Simulation summary

Ho11In6Si4 (I4/mmm, No. 139) by r2SCAN → elastic stiffness C11 140 GPa, elastic stiffness C12 48.1 GPa, elastic stiffness C13 38.6 GPa, elastic stiffness C33 129 GPa, elastic stiffness C44 41.3 GPa, elastic stiffness C66 53.2 GPa
AgPSe4 (P-1, No. 2) by r2SCAN+rVV10 → elastic stiffness C11 29.3 GPa, elastic stiffness C12 12.4 GPa, elastic stiffness C13 14.6 GPa, elastic stiffness C22 24.6 GPa, elastic stiffness C23 14.1 GPa, elastic stiffness C33 24.6 GPa